Computed values

Mg_Al at the Σ3 (112)[1$\bar{1}$0] STGB in CsCl-type NiAl (substituted for the most compressed Al atom, one solute atom per 0.80 nm² of grain boundary) was studied in DFT-r2SCAN (remark: not checked against measurements), where its segregation energy E$_{seg}$ (zero: solute substituting in bulk NiAl, negative: bound) equals 0.00 eV.